Formula, Space group, Case, Method, Result
MnV2O5, Cmcm, at 600 K, r2SCAN+U, "a-axis lattice thermal conductivity 4.9 W/(m K); κ_L,b 4.8 W/(m K); lattice thermal conductivity along the c axis 4.9 W/(m K)"
In6WO12, R-3, at 300 K, r²SCAN, "a-axis lattice thermal conductivity 3.2 W/(m K); κ_L,b 3.2 W/(m K); lattice thermal conductivity along the c axis 4.1 W/(m K)"
monoclinic RuNiCaO6, C2, temperature: 600 K, r2SCAN+U, lattice contribution to the thermal conductivity 2.6 W/(m K); phonon thermal conductivity of the isotopically pure crystal 2.6 W/(m K); κ_ph with boundary scattering for 100 nm grains 2.3 W/(m K); lattice thermal diffusivity 0.81 mm²/s; C_V/V 3.20 MJ/(m³ K); specific-heat-weighted anharmonic phonon linewidth in percent of frequency 4.6
MnTa2O6, P42/mnm, at 600 K, r2SCAN+U, lattice contribution to the thermal conductivity 3.3 W/(m K); phonon thermal conductivity of the isotopically pure crystal 3.3 W/(m K); κ_ph with boundary scattering for 100 nm grains 2.8 W/(m K); lattice thermal diffusivity 1.0 mm²/s; C_V/V 3.24 MJ/(m³ K); specific-heat-weighted anharmonic phonon linewidth in percent of frequency 7.2
Sr2CaTe3, Immm, at 300 K, r2SCAN+rVV10, lattice contribution to the thermal conductivity 7.0 W/(m K); phonon thermal conductivity of the isotopically pure crystal 7.2 W/(m K); κ_ph with boundary scattering for 100 nm grains 4.5 W/(m K); lattice thermal diffusivity 6.1 mm²/s; C_V/V 1.14 MJ/(m³ K); specific-heat-weighted anharmonic phonon linewidth in percent of frequency 1.1
rhombohedral double perovskite lanthanum nickel manganite, -, temperature: 300 K, r2SCAN+U, "a-axis lattice thermal conductivity 2.4 W/(m K); κ_L,b 2.4 W/(m K); lattice thermal conductivity along the c axis 2.9 W/(m K)"
monoclinic NbRhO4, P2/c, temperature: 600 K, r²SCAN, lattice contribution to the thermal conductivity 6.6 W/(m K); phonon thermal conductivity of the isotopically pure crystal 6.6 W/(m K); κ_ph with boundary scattering for 100 nm grains 4.9 W/(m K); lattice thermal diffusivity 1.9 mm²/s; C_V/V 3.46 MJ/(m³ K); specific-heat-weighted anharmonic phonon linewidth in percent of frequency 3.4
tetragonal indium(III) arsenate (InAsO4), I41/amd, temperature: 300 K, r²SCAN, "a-axis lattice thermal conductivity 5.8 W/(m K); κ_L,b 5.8 W/(m K); lattice thermal conductivity along the c axis 7.2 W/(m K)"
rhombohedral Nb7TaLi8O24, R3, temperature: 300 K, r²SCAN, "a-axis lattice thermal conductivity 3.5 W/(m K); κ_L,b 3.5 W/(m K); lattice thermal conductivity along the c axis 4.2 W/(m K)"
cubic ytterbium pyrogermanate, -, temperature: 300 K, r²SCAN, lattice contribution to the thermal conductivity 7.1 W/(m K); phonon thermal conductivity of the isotopically pure crystal 7.2 W/(m K); κ_ph with boundary scattering for 100 nm grains 4.2 W/(m K); lattice thermal diffusivity 2.5 mm²/s; C_V/V 2.85 MJ/(m³ K); specific-heat-weighted anharmonic phonon linewidth in percent of frequency 2.0
double perovskite HoSr2SbO6, -, temperature: 300 K, r²SCAN, "a-axis lattice thermal conductivity 3.4 W/(m K); κ_L,b 3.5 W/(m K); lattice thermal conductivity along the c axis 3.5 W/(m K)"
InAsO3, R3m, at 300 K, r²SCAN, "a-axis lattice thermal conductivity 7.2 W/(m K); κ_L,b 7.2 W/(m K); lattice thermal conductivity along the c axis 6.3 W/(m K)"